| crystal | functional | remark | result |
|---|---|---|---|
| delafossite PtCoO₂(0001) deposited on monoclinic V₂O₅(001) | r²SCAN+rVV10 with HSE06 band edges | this method failed a lab check: a barrier's change between two metals on one substrate | n-SBH 0.340 eV; p-SBH 2.49 eV |
| orthorhombic CoB(110) deposited on orthorhombic Zn₂SnO₄(001) [spinel (100)], fit 3 | r²SCAN+rVV10 with HSE06 band edges | this method failed a lab check: a barrier's change between two metals on one substrate | n-SBH 0.297 eV; p-SBH 2.52 eV |
| K on ZnS(110) | r²SCAN with HSE06 band edges | this method failed a lab check: a barrier's change between two contacts on one III–V crystal; this method failed a lab check: a barrier's change between two nitrides or other such compounds on Si or Ge | n-SBH 0.0438 eV; p-SBH 3.31 eV |
| Tl(101̄0) contact to single-layer α-In₂Se₃ (tetrahedral In down) | r²SCAN+rVV10 with HSE06 band edges | this method failed a lab check: a barrier's change between two contacts, against spectra | n-SBH 0.0797 eV; p-SBH 1.46 eV |
| NbS₂ contact to single-layer phosphorene | r²SCAN+rVV10 with HSE06 band edges | this method failed a lab check: a barrier's change between two contacts, against spectra | n-SBH 1.37 eV; p-SBH 0.150 eV |
| cubic TaN(100) deposited on SiO₂(001) [P4₁2₁2] | r²SCAN+rVV10 with HSE06 band edges | this method failed a lab check: a barrier's change between two metals on one substrate | n-SBH 3.15 eV; p-SBH 4.40 eV |
| amorphous MgTiO3 on GaN | r²SCAN with hybrid band edges | a learned potential made the glass; this method failed a lab check: barrier for electrons | conduction band lineup (MgTiO₃ measured from GaN) 0.886 eV |
| rutile IrO₂(110) deposited on thortveitite-type In₂Si₂O₇(010) | r²SCAN+rVV10 with HSE06 band edges | this method failed a lab check: a barrier's change between two metals on one substrate | n-SBH 2.55 eV; p-SBH 2.23 eV |
| C2/m Nb6C5(021) on Fm-3m RbF(100) | r²SCAN+rVV10 with HSE06 band edges | this method failed a lab check: a barrier's change between two metals on one substrate | n-SBH 1.36 eV; p-SBH 6.38 eV |
| Fm-3m ScSe(100) on Fm-3m Na2O(111) | r²SCAN+rVV10 with HSE06 band edges | this method failed a lab check: a barrier's change between two metals on one substrate | n-SBH 1.09 eV; p-SBH 2.50 eV |
| Cmcm NiB(010) on P21/c HfO2(11-1), fit 2 | r²SCAN+rVV10 with HSE06 band edges | this method failed a lab check: a barrier's change between two metals on one substrate | n-SBH 2.23 eV; p-SBH 3.44 eV |
| TiSi₂(001) [Fddd] deposited on orthorhombic SrSnO₃(010) | r²SCAN+rVV10 with HSE06 band edges | this method failed a lab check: a barrier's change between two metals on one substrate | n-SBH 0.0391 eV; p-SBH 3.53 eV |
| orthorhombic FeAl₃Si₂(001) deposited on rock-salt MgO(100) | r²SCAN+rVV10 with HSE06 band edges | this method failed a lab check: a barrier's change between two metals on one substrate | n-SBH 2.55 eV; p-SBH 4.14 eV |
| hexagonal Ti₅Si₃(101̄0) deposited on rhombohedral GeTe(112̄0) | r²SCAN+rVV10 with HSE06 band edges | this method failed a lab check: a barrier's change between two metals on one substrate | n-SBH 0.682 eV |
| cubic TmMg(100) deposited on cubic SrO(100), fit 2 | r²SCAN+rVV10 with HSE06 band edges | this method failed a lab check: a barrier's change between two metals on one substrate; 4f levels left out | n-SBH 0.327 eV; p-SBH 4.45 eV |
| B₂₇-TiB(001) deposited on zinc-blende AlSb(100) | r²SCAN+rVV10 with HSE06 band edges | this method failed a lab check: a barrier's change between two metals on one substrate | n-SBH 0.548 eV; p-SBH 1.01 eV |